Compound, Space group, System, Method, Remark, Surface energy [J m-2]
Al4AgLaGe2(10-10), "R-3m, no. 166", 3.7 Å film, DFT-LDA, doubtful: it includes the strain energy of another functional's geometry, 1.29
FeCr4(100), "C2/m, no. 12", 11.5 Å film, r2SCAN meta-GGA, doubtful, 3.40